Sc4Ag3Au (space group P4/mmm, tetragonal); r2SCAN; ωp 5.17 eV; vF,rms 5.56 ×10⁵ m/s; λ × ρ0 10.6 ×10⁻¹⁶ Ω m²; minimum plasma energy ħω_p 4.99 eV; maximum plasma energy ħω_p 5.26 eV; best-axis ρλ 10.0 ×10⁻¹⁶ Ω m²